DFT results

compound  space group  system  method  remark  result
wurtzite GaN  P63mc  Zn on Ga's site next to Zn on Ga's site, charge 0, spin 1, about Cs symmetry, nucleus: Ga with 4 N at 1.92 to 1.95 Å, 3.7 Å from the atom with the most spin, mean of 2 alike  HSE06 hybrid DFT  probably depends on the cell's size  e²qQ/h for ⁶⁹Ga -5.96 MHz; EFG asymmetry (Vxx − Vyy)/Vzz 0.14; ∫(ρ↑ − ρ↓) dV over the atom's Voronoi cell -0.003 electrons; integrated s spin density inside the atomic PAW sphere -0.003 electrons; atomic p spin population ρp (PAW sphere) -0.002 electrons; d-orbital spin population in the atom's PAW sphere 0.004 electrons
β-gallium oxide  -  Ti–C defect pair (Ti(Ga)–C(O)), charge 0, spin 1/2, on the Ga site with 6 O at a mean 2.00 Å and the O site with 3 Ga at a mean 1.87 Å, about Cs symmetry, nucleus: Ga with 3 O at 1.86 to 1.89 Å and 1 C at 1.89 Å, 1.89 Å from the atom with the most spin, mean of 2 alike  r2SCAN on HSE06 geometries  this charge is never the stable one  e²qQ/h for ⁶⁹Ga -30.9 MHz; ∫(ρ↑ − ρ↓) dV over the atom's Voronoi cell 0.005 electrons
baddeleyite (zirconia)  -  Ga–F defect pair (Ga(Zr)–F(O)), charge +1, spin 1/2, on the O site with 3 Zr at a mean 2.09 Å, about C1 symmetry, nucleus: Ga with 5 O at 1.90 to 2.12 Å, part of the defect, 2.12 Å from the atom with the most spin  HSE06 hybrid DFT  a lower, rearranged state exists; the sign means little, as η is near 1  e²qQ/h for ⁶⁹Ga 21.9 MHz; EFG asymmetry (Vxx − Vyy)/Vzz 0.96